With r²SCAN molecular dynamics, we obtain for the oxygen recoil atom in IGZO (layered Ga/Zn-ordered structure (b < a < c), PKA bonded to 2 Ga and 2 Zn, 182-atom supercell at 0 K, recoil along [1 -0.3 -0.75], 42° from aiming at a bonded neighbour, passing 0.3 Å from the O atom 2.6 Å ahead) (remark: may be off, as a trajectory didn't conserve energy well) a farthest excursion of the struck atom (after a recoil of 22.6 eV) of 2.61 Å and a farthest excursion of the struck atom (after a recoil of 24.8 eV) of 2.60 Å.
With r²SCAN, we obtain for an O atom (bonded to 3 In; to 4 In without the defect; 3.35 Å from the defect) at an O vacancy holding one H (charge +1; as H on metal; the missing O was bonded to 4 In; nearest metals In at 2.3 Å, In at 2.4 Å, In at 2.5 Å, In at 2.6 Å and In at 3.5 Å) in amorphous In2O3 (remark: not checked against measurements; a learned potential made the glass; without the cell's charged background, about 0.2 eV higher per unit of positive charge; with the core hole its sign may differ) an initial-state O 1s binding-energy shift (relative to its element's mean in the defect-free film) of 0.17 eV and an initial-state O 1s binding-energy shift (relative to the same atom without the defect) of 0.21 eV.
With transition-state theory on r²SCAN+rVV10, we obtain for a single Al adatom on Al(111) with 25% of the surface-layer atoms replaced by Zr (remark: not checked against measurements; the added element's arrangement is assumed) a rate per path of hopping in the easiest direction (25 °C) of 1.1e+09 s⁻¹, a rate per path of hopping in the easiest direction (100 °C) of 5.8e+09 s⁻¹, a rate per path of hopping in the easiest direction (250 °C) of 4e+10 s⁻¹ and a rate per path of hopping in the easiest direction (400 °C) of 1.2e+11 s⁻¹.
Calculations on Al on Si's site next to Si on Hf's site in HfSiO4 in I41/amd (charge -2, spin 1/2, about C1 symmetry, nucleus: O with 2 Si at 1.65 to 1.77 Å and 1 Hf at 2.25 Å, 1.77 Å from the atom with the most spin) with DD-PBE0 on HSE06 geometries yield an isotropic ¹⁷O hyperfine coupling a of -17.5 MHz, an axial ¹⁷O hyperfine coupling b (A∥ = a + 2b) of -5.87 MHz, a quadrupole coupling eQVzz/h of ¹⁷O of 4.08 MHz and a net spin on the atom (in its Voronoi cell) of 0.031 electrons.